Calculated properties

1. ordered In0.75Al0.25P0.75Sb0.25 (Cm, #8), Te-on-Sb substitution, on 1 of 4 sublattice sites: HSE theoretical width of the largest electronic gap close to EF 0.983 eV, theoretical energy gap between occupied and unoccupied states 0.000 eV
2. dinickel silicide (Ni2Si) (P4/nmm, #129), (100) slab, 11.9 Å slab: HSE (remark: doubtful: it includes the strain energy of another functional's geometry) surface energy per unit area 1.99 J m⁻²
3. Ba2As (Fm-3m, #225): vdW-DF3-opt2 D(E) averaged from about 0.2 eV below to about 0.2 eV above EF 0.788 states/eV per atom, average electron speed at the Fermi level 3.537 10⁵ m/s
4. lanthanum vanadite (LaVO3) (Pnma, #62), H-on-O substitution (5-fold site), on 1 of 24 sublattice sites: HSE (remark: not the ground state) M_tot per cell 17 μ_B, max. atomic spin moment ms 1.991 μ_B
5. Ca2N2I(010) surface (C2/c, #15), 8.1 Å slab: optPBE-vdW EA 2.84 eV
6. ordered Cd0.5Zn0.5S(110) surface (I-42d, #122), 4.0 Å slab: GGA-PBEsol surface energy per unit area 0.39 J m⁻²
7. SrPdP(100) surface (I41md, #109), 6.3 Å slab: HSE work function φ 3.58 eV
8. Pb3O4 (P42/mbc), In substituting for Pb (6-fold site), 1 in 12: HSE theoretical width of the largest electronic gap close to EF 2.025 eV, theoretical energy gap between occupied and unoccupied states 0.000 eV [experimental value: Pb3O4 (P42/mbc): band gap = 2.1 eV (n-type)]
9. La2RuIr3 (P63/mmc, #194), In-on-Ir substitution, x_In = 16.7%: HSE D(E) averaged from about 0.4 eV below to about 0.4 eV above EF 0.552 states/eV per atom
10. KInBr3 (R3): SCAN+rVV10 (remark: doubtful: it includes the strain energy of another functional's geometry) heat of formation -1.47 eV per atom
11. AuAg5 (P4/mmm): r2SCAN+SOC D(E) averaged from about 0.2 eV below to about 0.2 eV above EF 0.247 states/eV per atom
12. EuAl2Ge2(11-20) surface (P-3m1, #164), 8.4 Å slab: GGA-PBEsol work function φ 3.59 eV
13. BiAs3 (R-3m, #166), neutral As monovacancy, supercell of 32 atoms: LDA D(E) averaged from about 0.4 eV below to about 0.4 eV above EF 0.250 states/eV per atom
14. Sc5GeS4, (110) film, about 12 Å thick ({210} on the underlying cubic axes), with Y for the outermost Sc: mBEEF work function φ 2.25 eV
15. BaSr2TaN3 (Amm2, #38): HSE (remark: doubtful) hole effective mass (harmonic mean over directions) 1.074 m0
16. NbMo3C2N2 (P-6m2, #187): HSE D(E) averaged from about 0.4 eV below to about 0.4 eV above EF 0.197 states/eV per atom
17. Ca2AuGe2(010) surface (C2/m, #12), 4.4 Å slab: optB88-vdW work function φ 3.21 eV
18. W2Cu5Pt7Ni2 (I-42m, #121): GGA-PBEsol calculated density 16.72 g/cm³, mean nearest-neighbour (NN) spacing 2.625 Å, unit cell dimension a 5.350 Å, unit cell dimension c 15.05 Å, average nearest-neighbor distance around Pt (CN = 12) 2.676 Å, average nearest-neighbor distance around Cu (CN = 12) 2.663 Å
19. titanium orthosilicate (TiSiO4) (Pmmm, #47): MACE-MPA-0 (machine-learned potential) heat of formation -2.90 eV per atom
20. Ag5Al4 (I4/mmm, #139), neutral Ag monovacancy (next to 6 Ag and 6 Al), 27-atom supercell, Al-rich conditions: r2SCAN+D3(BJ) formation energy 0.67 eV
21. Cr2AlB2 MAB phase(100) surface, 4.4 Å slab: GGA-PBEsol theoretical E_gap 0.00 eV
22. FeCoAl2 (P4/mmm), Ga substituting for Co, 1 in 8: GGA-PBEsol substitution energy E_sub 1.28 eV
23. CaNiPN(100) surface (P4/nmm, #129), 10.9 Å slab: HSEsol work function φ 3.28 eV
24. LaAlGeO5 (C2/c, #15), neutral Al monovacancy, 48-atom supercell, elemental reference states: HSE (remark: doubtful: it includes the strain energy of another functional's geometry) formation energy 12.45 eV
25. Cu5Sn (F-43m), neutral Cu vacancy (6-fold site), 24-atom cell: HSE D(E) averaged from about 0.4 eV below to about 0.4 eV above EF 0.319 states/eV per atom
26. Au4In3Sb3 (P3m1), Cd substituting for Au (site 3 of 4), 25% Cd: HSE D(E) averaged from about 0.4 eV below to about 0.4 eV above EF 0.366 states/eV per atom
27. ordered Mg0.5Zn0.5Te(010) surface (Pna21, #33), 8.9 Å slab: vdW-DF3-opt2 ionisation energy 5.76 eV
28. rock-salt InAs (Fm-3m), Br substituting for As, 1 in 16: r²SCAN (remark: doubtful) substitution energy E_sub -1.76 eV
29. ScOCl (Pmmn): rVV10 volume per atom 18.6 A^3/atom
30. Ta2Se3 (P21/m, #11): r²SCAN D(E) averaged from about 0.4 eV below to about 0.4 eV above EF 0.393 states/eV per atom
31. TiIn3(100) surface (I4/mmm, #139), 4.2 Å slab: GGA-PBEsol surface energy per unit area 1.11 J m⁻²
32. fluorite-type purple plague, Ni-on-Al substitution, on 1 of 16 sublattice sites: r²SCAN D(E) averaged from about 0.4 eV below to about 0.4 eV above EF 0.364 states/eV per atom